Computed values

Crystal; Case; Theory; Remark; Hf 4f7/2 binding energy (referenced to the vacuum level of the adsorbate-free surface, calibrated to one measured line) [eV]
bare m-HfO2(001) surface; "surface Hf atom (bonded to 5 O, and to Cl of the adsorbate; 0.9 Å below the adsorbate-free surface's top heavy atom; Hf-O 1.93 to 2.18 Å, Hf-adsorbate Cl 2.79 Å) beside reacted Si2Cl6 (split into Cl4Si2 (on O) and 2 × Cl (on Hf)), coverage 0.95 per nm²"; r2SCAN ΔSCF on r2SCAN+rVV10 geometries; "its lab check passed, but had no case like this; the surface is metastable, as it has a lower form; its calibration, in a metal, may not carry over; other products may be lower; less sure for a transition metal in a compound"; 22.29